Simulation summary

BaFeO6Te (C2) (bands: r2scan) was studied in r2SCAN, where its frontier d-electron bandwidth W equals 2.78 eV, its t_max (frontier d bands) equals 0.110 eV and its variation in orbital energy among the frontier d orbitals equals 2.22 eV.
CsF3OV (P4bm) was studied in PBEsol, where its frontier d-electron bandwidth W equals 0.85 eV, its t_max (frontier d bands) equals 0.109 eV and its variation in orbital energy among the frontier d orbitals equals 0.00 eV.
Within r2SCAN, Br2FTi (Immm) (bands: r2scan) is found to have a frontier d-electron bandwidth W of 1.62 eV, a t_max (frontier d bands) of 0.207 eV, a dimensionality of the strong-hopping network of 2 and a variation in orbital energy among the frontier d orbitals of 0.46 eV.
Within r2SCAN, CsI3Ti (P6_3/mmc) (bands: r2scan) is found to have a frontier d-electron bandwidth W of 3.09 eV, a t_max (frontier d bands) of 0.518 eV and a variation in orbital energy among the frontier d orbitals of 1.26 eV.
Within PBEsol, CrF6Rb3 (Fm-3m) is found to have a frontier d-electron bandwidth W of 0.12 eV, a t_max (frontier d bands) of 0.013 eV and a variation in orbital energy among the frontier d orbitals of 0.00 eV.
F6LiRu (R-3) was studied in PBEsol, where its frontier d-electron bandwidth W equals 0.40 eV, its t_max (frontier d bands) equals 0.044 eV and its variation in orbital energy among the frontier d orbitals equals 0.02 eV.
ilmenite-type sodium manganese trichloride (bands: r2scan) was studied in r2SCAN, where its frontier d-electron bandwidth W equals 1.94 eV, its t_max (frontier d bands) equals 0.121 eV and its variation in orbital energy among the frontier d orbitals equals 1.68 eV.
spinel Cr2LiO4 was studied in PBEsol, where its frontier d-electron bandwidth W equals 2.03 eV, its t_max (frontier d bands) equals 0.195 eV and its variation in orbital energy among the frontier d orbitals equals 0.01 eV.